Simulation summary

According to HSE06, the point defect $\mathrm{Mn_{Cu}}$ in rhombohedral Ca$_{2}$Pt$_{3}$Cu (R-3m) (on 1 of 4 sublattice sites) has a substitutional energy of -0.55 eV. At the SG4 level, Pd substituting for Au in ZrAuGe2 (P4/mmm) (1 in 8) (remark: doubtful: it includes the strain energy of another functional's geometry) shows a substitutional energy of -0.71 eV. According to r²SCAN, a (110)-oriented cubic MoFe$_{2}$Al surface (Fm-3m) (8.2 Å thick) (remark: not the ground state; doubtful) has an electronic DOS in a window of about ±0.2 eV centered on the Fermi energy of 0.935 states/eV per atom, a spin polarization near the Fermi level of -16.85 % and a maximum site-projected spin moment of 2.008 μB. According to PBEsol+DMFT, cubic V$_{4}$GaSe$_{8}$ has a largest long-lived d-shell local moment in the paramagnetic state of 0.906 μB and a largest instantaneous d-shell moment m$_{inst}$ of 2.027 μB. At the MS1 level, tetragonal MoRu$_{3}$Si$_{2}$ (P4/mmm) shows an electronic DOS in a window of about ±0.2 eV centered on the Fermi energy of 0.363 states/eV per atom. At the HSE06 level, a (11-20)-oriented trigonal Al$_{2}$B$_{2}$P$_{3}$As surface (P3m1) (8.8 Å thick) shows an IP of 5.51 eV. At the MACE-MPA-0 (machine-learned potential) level, Ag substituting for Cu in Mg4CuO5 (I4/mmm) (1 in 5) shows a substitutional energy of 1.12 eV. According to r²SCAN, a film, in (11-20) orientation, of Cs$_{3}$K$_{2}$AuAs$_{2}$ (thickness ≈ 9 Å, indices referred to the ordered cell, Cu substituted for the outermost Au) has an electron affinity χ of 1.80 eV. At the r²SCAN level, the neutral point defect $\mathrm{V_{Ir}}$ in tetragonal IrCu$_{2}$Al$_{9}$ (P4/mmm) (48 atoms per supercell) shows a mean radial shift ⟨Δr⟩ of the defect's first neighbours (negative if inward) of -0.001 Å and a maximum host-atom displacement Δr$_{max}$ of 0.245 Å. At the rMS-RPBEl level, a neutral N interstitial in ZrAsS (C2/m) (30-atom cell) shows an electronic DOS in a window of about ±0.4 eV centered on the Fermi energy of 0.136 states/eV per atom. At the r²SCAN level, a (001)-oriented orthorhombic Y$_{2}$Ge$_{3}$ surface (Immm) (12.5 Å thick) shows a work function of 2.17 eV. According to PBEsol, a (100)-oriented monoclinic Ta$_{2}$Nb$_{4}$CN$_{5}$ surface (C2/m) (11.3 Å thick) has a surface energy per unit area of 2.61 J/m2.